With r2SCAN meta-GGA, we obtain for AlFeMn$_7$Ta$_3$ (P3m1) a density of states within about 0.4 eV of the Fermi energy of 0.860 states/eV per atom, a near-E$_F$ spin polarization of 28.10 % and a largest local magnetic moment (spin contribution) of 1.908 μ_B.
Calculations on GeAs$_2$ (germanium diarsenide) (Pa-3) with rSCAN yield a density of states within about 0.4 eV of the Fermi energy of 0.341 states/eV per atom.
Calculations on Ru$_4$Si$_6$Y (I-42m) (-1.5% [110] uniaxial strain) with TM yield a density of states within about 0.4 eV of the Fermi energy of 0.366 states/eV per atom.
With GGA-PBEsol, we obtain for Hf$_2$MgNi$_9$ (P4/mmm) (+2.4% (001) biaxial strain, out-of-plane dimension fixed) a density of states within about 0.4 eV of the Fermi energy of 0.932 states/eV per atom, a near-E$_F$ spin polarization of -16.90 %, a largest local magnetic moment (spin contribution) of 0.313 μ_B and a mean biaxial stress (tension positive) of 8.623 GPa.
With DFT-LDA, we obtain for Cu$_2$SiTe$_3$ (Cm) (chemically ordered, Cm) a density of states within about 0.4 eV of the Fermi energy of 0.345 states/eV per atom.
Calculations on Ag$_3$BrCl$_2$Te$_6$ (P1) (3 GPa) with SG4 (remark: doubtful: the average over energy may be far from the value at the Fermi level itself, and can even change the other way) yield a density of states within about 0.4 eV of the Fermi energy of 0.242 states/eV per atom.
With TASK, we obtain for B$_3$Cr$_5$ (I4/mcm) a density of states within about 0.4 eV of the Fermi energy of 0.734 states/eV per atom.
Calculations on Nb$_3$PtS$_8$ (P-3m1) with DFT-LDA yield a density of states within about 0.4 eV of the Fermi energy of 0.442 states/eV per atom.
Calculations on AuCu$_2$Pd$_6$Sn$_3$ (Pmmm) ((010) biaxial strain, ε = -0.75%) with r²SCAN+SOC yield a density of states within about 0.4 eV of the Fermi energy of 0.433 states/eV per atom.
With TM, we obtain for Mo4GaTe4Se4 (F-43m) (-0.75% biaxial strain in the (001) plane) a density of states within about 0.4 eV of the Fermi energy of 0.565 states/eV per atom.
Calculations on CoTa (Pmma) with r2SCAN meta-GGA yield a density of states within about 0.4 eV of the Fermi energy of 0.949 states/eV per atom.
With HSE06 hybrid DFT, we obtain for Y2FeCoGe4 (yttrium iron cobalt germanide) (C2) a density of states within about 0.4 eV of the Fermi energy of 0.457 states/eV per atom.